Calculated properties

compound & space group & system & method & remark & result \\
\hline
orthorhombic Ag$_3$Pt$_3$La$_2$ & #38 & +1.2% biaxial strain in the (001) plane & DFT (r2SCAN) & - & density of states within about 0.2 eV of the Fermi level 0.465 states/eV per atom; energy relative to the unstrained cell 2.614 meV/atom; mean in-plane stress, positive in tension 1.641 GPa \\
monoclinic SnCu$_2$O$_4$ & #12 & on the lattice of Cd2SnO4 & DFT (PBEsol) & - & density of states within about 0.2 eV of the Fermi level 0.984 states/eV per atom \\
A15 Mo3Si & Pm-3n & -4.5% uniaxial strain along [001] & DFT (PBEsol) & doubtful & density of states within about 0.2 eV of the Fermi level 0.496 states/eV per atom \\
ordered LuP₀.₂₅As₀.₂₅Sb₀.₅ & P2/m, No. 10 & - & r2SCAN-L & - & density of states within about 0.2 eV of the Fermi level 0.124 states/eV per atom \\
monoclinic Ni$_3$Pt$_2$Co$_2$ & #12 & +0.8% uniaxial strain along [010] & DFT (LDA) & - & density of states within about 0.2 eV of the Fermi level 1.171 states/eV per atom; spin polarisation near the Fermi level -59.05 %; largest spin moment on one atom 1.701 μB \\
rhombohedral CuPdPt$_2$Sc$_4$ & #166 & - & DFT (LDA) & - & density of states within about 0.2 eV of the Fermi level 0.661 states/eV per atom \\
orthorhombic NiCo$_2$FeMn & #42 & - & DFT (r2SCAN) & - & density of states within about 0.2 eV of the Fermi level 0.890 states/eV per atom; spin polarisation near the Fermi level -37.32 %; largest spin moment on one atom 2.746 μB \\
orthorhombic Zn$_5$Cd & #65 & - & DFT (PBEsol) & - & density of states within about 0.2 eV of the Fermi level 0.302 states/eV per atom \\
rhombohedral ZnNi$_2$RuSc$_4$ & #166 & - & DFT (LDA) & - & density of states within about 0.2 eV of the Fermi level 0.620 states/eV per atom \\
tetragonal ordered TaW$_{0.8}$Mo$_{0.2}$ & #123 & +3% uniaxial strain along [110], other dimensions held & TASK & - & density of states within about 0.2 eV of the Fermi level 0.677 states/eV per atom \\
ScTi2AlO6 & R3 & - & MS0 & - & density of states within about 0.2 eV of the Fermi level 0.457 states/eV per atom; spin polarisation near the Fermi level 100 %; largest spin moment on one atom 0.862 μB \\
PtNi7 & P-6m2 & +1.5% uniaxial strain along [11-20] & hybrid DFT (HSE06) & doubtful: the cell isn't fully relaxed & density of states within about 0.2 eV of the Fermi level 0.272 states/eV per atom; spin polarisation near the Fermi level -23.20 %; largest spin moment on one atom 1.110 μB; energy relative to the unstrained cell -24.14 meV/atom; uniaxial stress, positive in tension 1.938 GPa \\